HSE12s predicts that BiVTi2 (space group P4/mmm) has a volume of 17.4 Å³ per atom.

DFT-HSE06 gives PbS2 (space group Fd-3m) (remark: without LO-TO splitting) a top optical phonon of 290 cm⁻¹.

DFT-PBEsol predicts that Al2InP2N (space group I-4m2) has a transverse speed of sound in a polycrystal of 3.387 km/s and an elastic Debye temperature of 432.9 K.

DFT-PBEsol gives W3MoTa2 (space group Cmmm) a bulk modulus of 276 GPa.